Calculated properties

We ran RPBE on a native Ti interstitial (Tiᵢ) in titanium trialuminide [I4/mmm, no. 139] (D0_22 structure) (remark: the same calculation in r2SCAN missed its lab check on diffusion in compounds; its lowest form is Ti on Al's site plus Al interstitial) and found that its E_m in the basal plane is 1.66 eV, its activation energy for diffusion in the basal plane (formation + migration), stoichiometric crystal at 300 °C is 4.98 eV, its activation energy for basal migration, measured from the lowest-lying metastable configuration on the path is 1.16 eV, its saddle-point energy relative to the unreconstructed defect, in the basal plane is 0.61 eV, its migration barrier along c is 1.83 eV and its activation energy for diffusion along c (formation + migration), stoichiometric crystal at 300 °C is 5.15 eV.
We ran RPBE on the Rh surface vacancy at the fcc Rh (111) surface (ideal truncation of the bulk crystal) (remark: the same calculation in r2SCAN missed its lab check on pure metals' adatoms) and found that its migration barrier is 1.35 eV and its activation energy of diffusion, formation plus migration is 2.46 eV.
We ran PBEsol on the Mo vacancy on Si-terminated A15 Mo3Si(110) (ideal bulk truncation, energetically most favorable termination) (remark: the same calculation in r2SCAN missed its lab check on pure metals' adatoms) and found that its hopping barrier along [001] is 1.41 eV, its sum of formation and migration energies for diffusion along [001], stoichiometric composition at 300 °C is 3.16 eV, its E_m along [001] (from the lowest metastable state on the path) is 0.88 eV, its migration barrier perpendicular to [001] is 3.23 eV and its activation energy for diffusion perpendicular to [001] (formation + migration), stoichiometric crystal at 300 °C is 4.98 eV.
We ran PBEsol on Ti_Si–V_Si defect complex in pentatitanium trisilicide [P6₃/mcm, no. 193] (remark: the same calculation in r2SCAN missed its lab check on diffusion in compounds) and found that its migration barrier along c is 2.26 eV, its activation energy for diffusion along c (formation + migration), stoichiometric crystal at 300 °C is 5.55 eV and its activation energy for c-axis migration, measured from the lowest-lying metastable configuration on the path is 2.20 eV.
We ran r2SCAN on Au diffusing interstitially in zinc blende SiGe (an ordered alloy, path: the lowest for long-range travel, charge +1) (remark: not checked against measurements) and found that its migration barrier is 0.42 eV.
We ran PBEsol on the Si vacancy on Ru/Si-terminated CsCl-type RuSi(110) (ideal cut) (remark: the same calculation in r2SCAN missed its lab check on pure metals' adatoms) and found that its hopping barrier along [001] is 0.78 eV, its sum of formation and migration energies for diffusion along [001], stoichiometric composition at 300 °C is 3.29 eV, its migration barrier perpendicular to [001] is 1.95 eV and its activation energy for diffusion perpendicular to [001] (formation + migration), stoichiometric crystal at 300 °C is 4.46 eV.
When diffusion of the Ni vacancy along the Σ5 (210)[001] symmetric tilt grain boundary in fluorite NiSi2 is calculated with PBEsol (remark: not checked against measurements), the migration barrier E_m, [001] direction is 1.66 eV, the migration barrier E_m, [12̄0] direction is 1.66 eV, the minimum migration barrier over directions, relative to the bulk value is -0.49 eV and the migration barrier in the easiest direction minus the bulk's, plus the segregation energy is -1.45 eV.
We ran optB86b-vdW on r2SCAN geometries on Cu diffusing interstitially in titanium carbosilicide [P6₃/mmc, no. 194] (remark: not checked against measurements) and found that its migration barrier within the (001) plane is 0.40 eV, its upper bound on the 3D migration barrier is 6.50 eV and its highest saddle-point energy along the Cu diffusion path relative to bulk Cu is 1.24 eV.
When Mo migration by the vacancy mechanism in Ta2C [P-3m1] (on Ta's site, paired with a vacancy of Ta) is calculated with optB86b-vdW on r2SCAN geometries (remark: not checked against measurements; activation energies built on it missed their lab check), the migration barrier within the (001) plane is 3.13 eV, the upper bound on the 3D migration barrier is 5.76 eV and the energy of the highest solute–vacancy exchange transition state above the lowest-energy solute–vacancy pair is 3.13 eV.
When Nb diffusing interstitially in titanium disilicide [Fddd, no. 70] (cell setting with a < b < c) is calculated with r2SCAN (remark: not checked against measurements; a lower, disordered structure isn't counted), the activation energy for migration in the [101] direction is 1.63 eV, the migration energy for three-dimensional diffusion is 1.75 eV, the highest saddle-point energy along the Nb diffusion path relative to bulk Nb is 4.18 eV, the energy cost of the true interstitial over the most stable form, where it replaces a host atom on its site is 0.29 eV and the migration barrier for purely interstitial diffusion, without occupying a host lattice site is 1.47 eV.
When an isolated Ir adatom on an (100)-oriented fcc Ir surface (ideal truncation of the bulk crystal) is calculated with PBEsol (remark: the same calculation in r2SCAN missed its lab check), the migration barrier is 0.69 eV and the activation energy of diffusion, formation plus migration is 1.66 eV.
When diffusion of the Co vacancy along the coincidence interface of Si-terminated CoSi2(111) with Ti(0001) (matched at 7:12 surface cells, rotated by 10.9°, Ti strained by -2.2% and -2.2%) is calculated with PBEsol (remark: the same calculation in r2SCAN missed its lab check; an idealized interface; may depend on the cell's width; metastable, as the host can rebuild around the defect; not relaxed in its magnetic state; the interface was relaxed in a higher electronic state), the migration barrier E_m, [1̄01] direction is 2.59 eV, the migration barrier E_m, [12̄1] direction is 2.59 eV, the minimum migration barrier over directions, relative to the bulk value is 0.03 eV and the migration barrier in the easiest direction minus the bulk's, plus the segregation energy is -0.28 eV.
We ran PBEsol on Si_Pd–V_Pd defect complex in dipalladium silicide [P6̄2m, no. 189] (remark: the same calculation in r2SCAN missed its lab check on diffusion in compounds; its lowest form is 2 × Pd vacancy plus Si interstitial; a lower path may exist; may depend on the cell's size; the crystal distorts easily, so it may depend on the cell) and found that its migration barrier along c is 1.32 eV, its activation energy for c-axis migration, measured from the lowest-lying metastable configuration on the path is 1.23 eV and its E_sp − E_unrec (∥ c), saddle point minus unreconstructed defect is 1.03 eV.
We ran PBEsol on r2SCAN geometries on Al migration by the interstitial mechanism in VN [P-6m2] (remark: not checked against measurements) and found that its migration energy for three-dimensional diffusion is 2.51 eV and its highest saddle-point energy along the Al diffusion path relative to bulk Al is 11.17 eV.
When diffusion of the F(N)-Va(N) complex in wurtzite gallium mononitride (path: the lowest for long-range travel within one plane, charge +3) is calculated with HSE06 (remark: the pair may not be bound; not checked against measurements), the migration barrier is 3.43 eV.
When diffusion of the Ru vacancy along the Σ5 (210)[001] symmetric tilt grain boundary in CsCl-type RuAl is calculated with RPBE (remark: not checked against measurements), the migration barrier E_m, [001] direction is 1.31 eV, the migration barrier E_m, [12̄0] direction is 2.16 eV, the minimum migration barrier over directions, relative to the bulk value is -0.65 eV and the migration barrier in the easiest direction minus the bulk's, plus the segregation energy is -1.11 eV.
We ran RPBE on the Ca surface vacancy on CrB-structured CaSi(001) with mixed Ca–Si termination (ideal truncation of the bulk crystal) (remark: the same calculation in r2SCAN missed its lab check on pure metals' adatoms; its lowest form is Si vacancy plus Si on Ca's site; this ideal face wouldn't be stable in equilibrium) and found that its hopping barrier along [100] is 1.33 eV and its E_m along [100] (from the lowest metastable state on the path) is 0.80 eV.
When Os on Si's site paired with one Si vacancy in OsSi [Pm-3m] is calculated with RPBE (remark: the same calculation in r2SCAN missed its lab check on diffusion in compounds; uses lower magnetic states in which it wasn't relaxed), the migration barrier is 1.54 eV and the E_a of diffusion including the defect formation energy, stoichiometric compound at 300 °C is 6.05 eV.
When Si diffusion via vacancies in tungsten monocarbide [P6̄m2, no. 187] (W-site substitutional–vacancy pair, vacancy also on the W site) is calculated with RPBE on r2SCAN geometries (remark: not checked against measurements; activation energies built on it missed their lab check), the migration barrier within the (001) plane is 3.39 eV, the upper bound on the 3D migration barrier is 3.98 eV and the energy of the highest solute–vacancy exchange transition state above the lowest-energy solute–vacancy pair is 0.57 eV.
We ran r2SCAN on the Si adatom on Si-terminated B20 RhSi(110) (ideal cut, lowest-energy termination) (remark: this method missed its lab check on pure metals' adatoms) and found that its hopping barrier along [001] is 0.79 eV, its sum of formation and migration energies for diffusion along [001], stoichiometric composition at 300 °C is 1.54 eV, its migration barrier perpendicular to [001] is 0.89 eV and its activation energy for diffusion perpendicular to [001] (formation + migration), stoichiometric crystal at 300 °C is 1.64 eV.
When Pd diffusing interstitially in low quartz (silicon(IV) oxide) (path: the lowest for long-range travel along one line, charge +1) is calculated with r2SCAN (remark: not checked against measurements), the migration barrier is 0.34 eV.
We ran r2SCAN on the Co vacancy on Si-terminated fluorite CoSi2(311) (ideal bulk truncation, energetically most favorable termination) (remark: this method missed its lab check on pure metals' adatoms; a lower path may exist; a lower form of the defect may exist; may depend on the cell's size; this ideal face wouldn't be stable in equilibrium) and found that its hopping barrier along [01̄1] is 1.19 eV.
We ran PBEsol on Ag diffusing interstitially in cubic diamond (carbon) (path: the lowest for long-range travel, charge +1) and found that its migration barrier is 3.93 eV.
We ran r2SCAN on diffusion of the O vacancy along the (-111) twin boundary in monoclinic ZrO2 (charge state q = +2) (remark: not checked against measurements; no finite-size charge correction; the two grains differ in potential) and found that its migration barrier E_m, [101] direction is 0.80 eV, its in-plane diffusion barrier ⊥ [101] is 1.07 eV and its minimum migration barrier over directions, relative to the bulk value is 0.09 eV.
When a native Al interstitial (Alᵢ) in Al₃Ni [Pnma, no. 62] is calculated with r2SCAN (remark: this method missed its lab check on diffusion in compounds; its lowest form is Al on Ni's site plus Ni interstitial), the migration barrier along c is 0.75 eV, the activation energy for diffusion along c (formation + migration), stoichiometric crystal at 300 °C is 2.78 eV and the activation energy for c-axis migration, measured from the lowest-lying metastable configuration on the path is 0.38 eV.
When Cu diffusion via vacancies in zirconium boride [P6/mmm, no. 191] (Zr-site substitutional–vacancy pair, vacancy also on the Zr site) is calculated with RPBE on r2SCAN geometries (remark: not checked against measurements; an upper bound; activation energies built on it missed their lab check), the migration barrier within the (001) plane is 4.04 eV and the energy of the highest solute–vacancy exchange transition state above the lowest-energy solute–vacancy pair is 0.19 eV.
We ran PBEsol on Sc-Al divacancy in ScAl [Pm-3m] (remark: the same calculation in r2SCAN missed its lab check on diffusion in compounds) and found that its migration barrier is 1.17 eV, its E_a of diffusion including the defect formation energy, stoichiometric compound at 300 °C is 3.08 eV and its E_m relative to the lowest metastable minimum on the path is 0.80 eV.
We ran r2SCAN on Al diffusing interstitially in niobium(III) nitride [P6̄m2, no. 187] (remark: not checked against measurements) and found that its migration barrier within the (001) plane is 3.13 eV, its upper bound on the 3D migration barrier is 4.01 eV and its highest saddle-point energy along the Al diffusion path relative to bulk Al is 10.83 eV.
We ran HSE06 on H diffusing interstitially in zinc blende aluminium arsenide [F4̄3m, no. 216] (path: the lowest for long-range travel, charge +1) (remark: not checked against measurements) and found that its migration barrier is 0.56 eV, its pressure derivative of the migration barrier, dE_m/dP is -7.1 Å^3, its lowest slope of migration energy vs. tensile biaxial strain in the (001) plane among hop orientations is 19 meV/%, its strain derivative of the migration barrier for biaxial strain in the (001) plane (tensile positive), maximum over orientations is 66 meV/%, its minimum strain derivative of the migration barrier over orientations, uniaxial stress along [110] (tensile strain positive) is 6 meV/% and its highest change in migration barrier per unit tensile strain over all orientations, uniaxial stress along [110] is 59 meV/%.
We ran HSE06 on S migration by the vacancy mechanism in monoclinic HfO2 [P21/c] (path: the lowest for long-range travel within one plane, on O's site, paired with a vacancy of O, charge +2) (remark: not checked against measurements) and found that its migration barrier is 2.50 eV.
We ran RPBE on a vacant Al site (VAl) in lithium aluminide [Fd3̄m, no. 227] (remark: the same calculation in r2SCAN missed its lab check on diffusion in compounds; its lowest form is Li vacancy plus Li on Al's site) and found that its migration barrier is 1.21 eV and its E_m relative to the lowest metastable minimum on the path is 0.81 eV.
When Nb_Si–V_Si defect complex in niobium disilicide [P6₂22, no. 180] is calculated with r2SCAN (remark: this method missed its lab check on diffusion in compounds; a lower path may exist), the E_m in the basal plane is 2.36 eV and the activation energy for diffusion in the basal plane (formation + migration), stoichiometric crystal at 300 °C is 6.75 eV.